According to HSE06, V_O–2H complex near the interface of a-HfO2 on a-InGa3Zn2O8 (1.4 Å into the amorphous InGa3Zn2O8 from interface 1) (remark: one site in one model; a metastable level; the glass itself may hold the carrier; the passivant doesn't stay bonded at the defect; includes a wider rearrangement of the stack; this method missed its lab check) has a (+3/+2) charge transition level above the VBM of amorphous InGa3Zn2O8 of 0.98 eV and a (+1/0) charge transition level above the VBM of amorphous InGa3Zn2O8 of 2.39 eV. According to TASK, a single oxygen vacancy flanked by 2 N that substitute for 2 O, near the interface of amorphous Al2O3 on amorphous InGa3Zn2O8 (0.3 Å into the amorphous InGa3Zn2O8 from interface 1) (remark: one site in one model; the same calculation in HSE06 missed its lab check) has a (0/-2) charge transition level above the VBM of amorphous InGa3Zn2O8 of 2.63 eV.